Simulation summary

1. Ca$_2$Zn$_3$O$_5$ (R-3m, rhombohedral): rigid-ion Morse (force field) shear modulus (Hill average) 72.46 GPa, Young's modulus (Hill average) 187.0 GPa, elastic constant C11 223.8 GPa, elastic constant C12 113.0 GPa, elastic constant C13 96.97 GPa, elastic constant C33 282.1 GPa
2. Cd$_5$HgSe$_4$Te$_2$ (P3m1, trigonal): SevenNet-0 (machine-learned potential) shear modulus (Hill average) 9.74 GPa, Young's modulus (Hill average) 26.99 GPa, elastic constant C11 50.51 GPa, elastic constant C12 34.04 GPa, elastic constant C13 30.40 GPa, elastic constant C33 61.55 GPa
3. AgTl$_3$P$_2$Se$_2$ (P-4m2, tetragonal): DFT (PBEsol) shear modulus (Hill average) 17.21 GPa, Young's modulus (Hill average) 46.47 GPa, elastic constant C11 79.25 GPa, elastic constant C12 31.29 GPa, elastic constant C13 44.76 GPa, elastic constant C33 65.13 GPa
4. Al$_3$NPAs (P3m1, trigonal): PET-OMAD-S (machine-learned potential) shear modulus (Hill average) 36.39 GPa, Young's modulus (Hill average) 96.50 GPa, elastic constant C11 129.6 GPa, elastic constant C12 69.58 GPa, elastic constant C13 60.45 GPa, elastic constant C33 201.8 GPa